Computed values

LDA gives SnPbO$_{2}$ (Cmc2$_{1}$) (at 1.5 GPa) (remark: doubtful: the k-points may have missed a band edge, or a crossing of bands) a m$_{e}$* of 0.26 m₀. GGA-PBEsol predicts that AlGa$_{2}$PAs$_{2}$ (Pm) (remark: doubtful) has a m$_{e}$* of 0.17 m₀. GGA-PBEsol gives spinel Y2CdS4 (Fd-3m) a m$_{e}$* of 0.22 m₀. revPBE+D3 gives LiBO2 (P21/c) (-2.25% uniaxial strain along [001]) (remark: doubtful) a m$_{e}$* of 2.10 m₀. GGA-PBEsol predicts that Al$_{5}$InN$_{6}$ (Cm) has a m$_{e}$* of 0.28 m₀. r²SCAN gives ordered Y$_{3}$Ta$_{0.5}$Nb$_{0.5}$O$_{7}$ (C2/m) (-1.5% biaxial strain in the (010) plane) (remark: doubtful) a m$_{e}$* of 2.57 m₀. GLLB-SC predicts that SnPt2S6 (P-31m) has a m$_{e}$* of 0.77 m₀. r²SCAN predicts that MnTiO3 (R3c) (+3% biaxial strain in the (0001) plane) (remark: doubtful) has a m$_{e}$* of 2.23 m₀.